Simulation summary

Compound & Space group & System & Method & Remark & Substitution energy E_sub [eV] \\
\hline
CaSiN2 & I-42d & Ge substituting for Si, 1 in 16 & DFT (r2SCAN) & - & 2.60 \\
rhombohedral ZrTi2VN4 & No. 166 & S_N center (next to 3 Ti and 3 Zr), 1 out of 16 & DFT (r2SCAN) & - & 2.32 \\
triclinic K2HZnSbS4 & No. 2 & Ba_K center (9-fold site), 1 out of 8 & DFT-PBEsol & - & -0.81 \\
orthorhombic Sr2CuO3 & No. 71 & Na_Sr center, 1 out of 10 & DFT-PBEsol & - & 2.92 \\
cubic RhCoAl2 & No. 225 & Fe_Co center, 1 out of 8 & DFT (r2SCAN) & - & 0.49 \\
orthorhombic Cu2ZnSiS2Te2 & No. 42 & As_Te center, 1 out of 8 & DFT (LDA) & doubtful: it includes the strain energy of another functional's geometry & 0.10 \\
tetragonal YRu2Ga2B & No. 123 & Mn_Ru center, 1 out of 8 & DFT (r2SCAN) & - & 1.17 \\
hexagonal Bi2Si3O9 & No. 176 & Co_Bi center, 1 out of 4 & DFT (r2SCAN) & - & 2.42 \\
tetragonal Pb2SeS & No. 129 & Bi_Pb center (next to 1 S and 5 Se), 1 out of 16 & MACE-MPA-0 (machine-learned potential) & - & 0.57 \\
PdHgRh2O6 & Cmmm & F substituting for O (2-fold site), 1 in 18 & r2SCAN+D3(BJ) & - & -1.59 \\
orthorhombic Zr3TiO8 & No. 42 & Bi_Zr center (4-fold site), 1 out of 6 & DFT (r2SCAN) & - & 8.79 \\
monoclinic SnPSe3 & No. 14 & Ga_Sn center, 1 out of 8 & optB86b-vdW & doubtful: it includes the strain energy of another functional's geometry & 0.88 \\
trigonal GeBi4STe6 & No. 164 & Sn_Bi center (next to 6 Te), 1 out of 12 & rVV10 & - & 0.15 \\
trigonal IrSn & No. 164 & Ti_Sn center, 1 out of 18 & DFT-PBEsol & - & -0.11 \\
TiIrGe & P-62c & Pb substituting for Ge, 1 in 12 & SCAN+rVV10 & doubtful: it includes the strain energy of another functional's geometry & 1.93 \\
hexagonal Zr4GaN2S & No. 187 & Hf_Zr center (site 2 of 2), 1 out of 16 & MACE-MPA-0 (machine-learned potential) & - & 0.11 \\
trigonal LaRuSbO6 & No. 149 & Bi_Ru center, 1 out of 6 & r2SCAN+rVV10 & - & 0.52 \\
orthorhombic La2AgSi3 & No. 69 & Ba_La center (next to 4 Ag and 8 Si), 1 out of 8 & DFT-PBEsol & - & 1.07 \\
CuZnGaSe3 & Cm & In substituting for Zn, 1 in 6 & PET-OMat-S (machine-learned potential) & - & 0.83 \\
Ge2SnF8 & C2/m & H substituting for F (site 3 of 3), 1 in 24 & rVV10 & - & 3.36 \\
trigonal Hf2S & No. 164 & W_Hf center, 1 out of 18 & DFT (r2SCAN) & - & 2.89 \\
monoclinic Ge8SSe5Te2 & No. 6 & Bi_Te center (site 2 of 2), 1 out of 4 & r2SCAN+rVV10 & - & 1.46 \\
monoclinic LaRhSb2 & No. 12 & Pd_Rh center, 1 out of 8 & DFT (r2SCAN) & doubtful: the cells may differ in a second way, such as a distortion that only some of them made, so their differences needn't come from the stated change & -0.17 \\
CrVO4-type InPO4 & - & Si_In center, 1 out of 6 & PET-OMat-S+D3(BJ) (machine-learned potential) & - & -0.23 \\